Computed values

We ran GGA-PBEsol on LaYAl2O6 [R32] (superlattice with a 1 + 1 repeat) and found that its formation energy from the elements is -3.43 eV per atom.
We ran PBE+D3(BJ) on a two-dimensional structure of WSeTe (parallel-stacked bilayer, Se on top of W) and found that its binding energy per unit area between the two layers is 0.587 J/m^2.
We ran PBE+D3(BJ) on Zr2SeTe3 [P3m1] and found that its formation energy from the elements is -1.00 eV per atom.
We ran GGA-PBE on In4AlGaSb6 [P3m1] (superlattice with a 1 + 1 repeat) and found that its calculated density is 5.181 g/cm^3, its average distance from each atom to its closest neighbor is 2.782 Å, its a-axis length is 4.598 Å, its lattice constant c is 22.52 Å, its mean Ga–neighbor distance (4 nearest neighbors) is 2.755 Å and its mean Al–neighbor distance (4 nearest neighbors) is 2.754 Å.